Computed values

With r2SCAN+rVV10, we obtain for a substitutional H impurity at the Se site (H_Se) in monoclinic As2Se3 (on the 4e site with 2 As neighbours at a mean 2.41 Å) a Bader charge of the H atom in charge state +1 of -0.22 e, a Bader charge of the H atom in charge state 0 of -0.22 e and a Bader charge of the H atom in charge state -1 of -0.24 e.
With r2SCAN, we obtain for H on O's site in HfZrO4 (P21) (an ordered alloy, on the 2a site with 2 Zr + 1 Hf + 1 O neighbours at a mean 2.21 Å) a Bader charge of the H atom in charge state +1 of -0.65 e, a Bader charge of the H atom in charge state 0 of -0.71 e and a Bader charge of the H atom in charge state -1 of -0.69 e.
Calculations on interstitial H in a stack of monoclinic HfO2(010) between W(110) electrodes (3.8 Å inside the electrode from interface 1, 9.4×10¹³ per cm²) with PBEsol (remark: one site in one model) yield a Bader charge of the H atom of -0.51 e.
Calculations on interstitial H in a heterostructure of monoclinic ZrO2(010) between TiN(001) electrodes (3.6 Å inside the electrode from interface 2, 9.2×10¹³ per cm²) with HSE06 (remark: one site in one model) yield a Bader charge of the H atom of 0.22 e.
With r2SCAN, we obtain for a substitutional H impurity at the N site (H_N) in Al7 B1 N8 (Cm, monoclinic) (an ordered alloy, on the 2a site with 1 B + 3 Al neighbours at a mean 1.83 Å) (remark: may be far off, from a poor partition) a Bader charge of the H atom in charge state +2 of -0.88 e, a Bader charge of the H atom in charge state 0 of -0.77 e, a Bader charge of the H atom in charge state -1 of -0.76 e and a Bader charge of the H atom in charge state -2 of -0.76 e.
With r2SCAN, we obtain for a substitutional H impurity at the O site (H_O) in rhombohedral LiNbO3 (R3c, rhombohedral) a Bader charge of the H atom in charge state +3 of 0.61 e and a Bader charge of the H atom in charge state +1 of -0.61 e.
Calculations on a substitutional H impurity at the O site (H_O) in α-quartz GeO2 (P3121, trigonal) with r2SCAN yield a Bader charge of the H atom in charge state +1 of -0.27 e, a Bader charge of the H atom in charge state 0 of -0.24 e and a Bader charge of the H atom in charge state -1 of -0.17 e.
With r2SCAN, we obtain for an interstitial H atom (H_i) in rutile MgF2 (P42/mnm, tetragonal) a Bader charge of the H atom in charge state +1 of 0.73 e and a Bader charge of the H atom in charge state -1 of -0.75 e.